| Crystal | Space group | System | Theory | Strain averaged over the two transverse directions [%] |
|---|---|---|---|---|
| TaW3S7Te | P3m1 | +3% uniaxial strain along [11-20] | r2SCAN+D3(BJ) | -0.579 |